crystal, symmetry, system, functional, remark, result
"amorphous Si2N2O with 1.7 NH2/nm², 3.4 OH/nm² and 3.4 NH/nm², after uptake of 5.1 HCl/nm²", -, "periodic surface cell, 1.18 nm² in area", r2SCAN+rVV10, "a rebuilt layer, which a real surface needn't reach; one patch of a glass that a learned potential made; the starting surface has a lower form", "mean QTAIM (Bader) atomic charge of added H bonded to 1 N 0.47 e; mean bonded H-N interatomic distance, added H attached to 1 N 1.037 Å"
wurtzite AlN, P63mc, "Y on Al's site next to interstitial N, charge +2, spin 1/2, about C1 symmetry, nucleus: N with 4 Al at 1.86 to 1.89 Å, 2.69 Å from the atom with the most spin", r2SCAN on HSE06 geometries, -, CQ(¹⁴N) 0.32 MHz; Voronoi spin population of the atom 0.055 electrons
"(2×1) Si(100) with Cl on every dimer atom, one each", -, "etch step (*Si)SiCl3 + Br(g) → *Si• + SiBrCl3(g) (Br• breaking the last Si-Si back bond; once the site has reacted with 2 Cl2), periodic surface cell, 1.18 nm² in area", transition-state theory on r2SCAN+rVV10, this method missed its lab check on barriers; a lower path may exist; includes the strain of a crowded layer; semilocal DFT tends to lower or remove radicals' barriers; without the halogen atom's spin-orbit coupling, log10 of the rate per empty site in s⁻¹ for gas-phase reactant at 1 Torr crossing the barrier at 25 °C -0.4; log10 of the rate per empty site in s⁻¹ for gas-phase reactant at 1 Torr crossing the barrier at 250 °C 1.6; log10 of the rate per empty site in s⁻¹ for gas-phase reactant at 1 Torr crossing the barrier at 600 °C 2.7
bare monoclinic ZrO2(-111), -, "band of the Si-O stretch of O bonded to Si and two Zr (mixed with the skeletal bend at Si bonded to three C and O; one mode per cell) at the reacting site after the step SiMe3(NMe2) → SiMe3* + NMe2*, 1.3 nm² cell", DFT (PBEsol), the product may have lower forms, average length of the stretching bonds 1.672 Å
monoclinic hafnia, P2_1/c, "(Nb(Hf)–V(O)) defect complex, charge -1, spin 1, on the O site with 4 Hf at a mean 2.20 Å, about C1 symmetry, nucleus: Hf with 7 O at 2.04 to 2.26 Å, 3.41 Å from the atom with the most spin", r2SCAN on HSE06 geometries, hardly checked against measurements for such a metal; the isotropic part lacks core polarization, isotropic hyperfine coupling constant of ¹⁷⁷Hf 8.62 MHz; axial part (A∥ − A_iso)/2 of the ¹⁷⁷Hf hyperfine tensor -0.18 MHz
the reaction Ir(MeCp)(cod)* → Ir(cyclo[C(CH2)CHCHCHCH])(cod)* + H* on Ir(211) precovered with 1.1 (MeCp) per nm², -, "1.82 nm² cell, cod: 1,5-cyclooctadiene", harmonic transition-state theory on optB88-vdW//rev-vdW-DF2, "the same calculation in rev-vdW-DF2 missed its lab check on clean surfaces' barriers; may be too fast, as any rise to the separated fragments isn't counted", "log10 γ (reaction probability per gas-phase collision with the surface, no blocking by the layer, 300 °C) 0.0"
monoclinic gallium(III) oxide, -, "(Li(Ga)–Ti(Ga)) defect complex, charge -1, on the Ga site with 6 O at 1.94 to 2.07 Å, atom: Li with 6 O at 1.96 to 2.33 Å, part of the defect", PBEsol ΔSCF on r2SCAN geometries, "such values missed their lab check, which had only other elements", Li 1s core-level binding energy shift relative to substitutional Li on the Ga site in charge state -2 0.62 eV
rhodium metal, Fm-3m, "(111) cleavage through a layer of interstitial H, 5.33 H atoms/nm² (1 per 3 primitive surface cells), charge-neutral supercell, cleaved between atomic layers 2.19 Å apart, H on the relaxed cleavage surface", r2SCAN meta-GGA, r2SCAN probably overstates the clean faces' magnetism, vacuum work function (of the face with H) 5.22 eV
gas-phase silylation reaction Mo(N(CH3)2)4 + SiH2Cl2 → Mo(N(CH3)2)3(SiHCl2) + HN(CH3)2, -, -, PBE0-D3(BJ)//ωB97X-D3(BJ), "not checked against measurements; part of the path wasn't followed, so the barrier may be higher", "ΔHTS (298 K, singlet, step 2 of 2, vs. separated reactants) 82.1 kJ mol⁻¹"
α-cristobalite SiO2(101) with 4.9 single silanols per nm², -, "band of the bend of OH bonded to Ge (the higher in wavenumber of 2 such; one mode per cell) at the reacting site after the step Ge-O-H* + Hf(NMe2)4 → Ge-O-Hf(NMe2)3* + HNMe2 (earlier: GeCl4 binds at O-H and loses Cl as HCl, then H2O replaces the grafted group's Cl with OH, releasing HCl (three times)), 1.6 nm² cell", rev-vdW-DF2, such values missed their lab check in r2SCAN+rVV10; the product may have lower forms, harmonic normal-mode frequency 1291 cm-1
O(2×1)/Mo(110) with threefold-hollow adsorption at θ_O = 0.5, -, "C atom (in C13H17HfO; bonded to H, 2 C and Hf; one of 8 alike) of reacted Hf(MeCp)2Me(OMe) (split into C13H17HfO (on Mo and O) and CH3 (on Mo)), adsorbed at a surface density of 0.55 × 10¹⁴ per cm²", r2SCAN on r2SCAN+rVV10 geometries, other products may be lower, "net Bader charge of the carbon atom in the ground state -0.24 e; final-state Bader charge of C, including the core-hole charge -1.29 e; increase in the adsorbate's Bader electron population with the core hole (an overestimate of the charge transfer) 0.51; CLS_max − CLS_min for C 1s over like atoms (initial state) 0.34 eV"
"bare tetragonal SrTiO3(001), SrO-ended", -, "ordered monolayer of the sulfonic acid C8H18O3S (R-SO3H → RSO3* + H*, R = octyl, H* on a surface anion)", optB88-vdW on rev-vdW-DF2 geometries, "not checked against measurements; a small difference, which magnifies errors", ΔE_rxn per additional molecule for a coverage change from 2.20 to 3.30 nm⁻² (exothermic if negative) -3.7 eV; ΔE_rxn per additional molecule for a coverage change from 3.30 to 4.95 nm⁻² (exothermic if negative) -2.9 eV
"Si0.5Ge0.5(100) in which the dimer Si carries OH and the dimer Ge carries H, alternating sides along the row", -, "band of the Si-O stretch of OH bonded to Si (mixed with the bend of OH bonded to Si; motion of the slab's own bonds; 2 modes per cell) at the reacting site after the step O-H* + SiMe3(NMe2) → O-SiMe3* + HNMe2, computational cell 1.2 nm² in area", r2SCAN+rVV10, not checked against measurements; one random arrangement of the alloy; the product may have lower forms, surface-normal component of the infrared intensity per cell 110 km/mol
third transition state in the aqueous cleavage of the Si-N bond of Si(NHSiH3)2(NH2)-NHSiH3 (a cluster model of silicon nitride) by OH⁻ with N(CH3)4⁺, -, "3 further explicit waters, etchant at 1 mol/L, its parts already together, associative path; at this point: Si-N breaks", B3LYP-D4/C-PCM, -, length of the Si–N bond to the leaving group 2.360 Å; imaginary frequency magnitude 70 cm-1
alpha-aluminum oxide, R-3c, "(Y(Al)–V(O)) defect complex, total magnetic moment 1 μB for q = +3 and 0 μB for q = +2", DD-r2SCAN, such values missed their lab check, PL band width W(0 K) for electron capture by the +3 state 0.82 eV
N2O adsorbed on the MeCp-precovered Ru(0001) surface (1.9 MeCp/nm²), -, slab area 1.59 × 10⁻¹⁴ cm² per cell, rev-vdW-DF2, this method missed its lab check on clean surfaces, energy of adsorption (negative = exothermic) -1.40 eV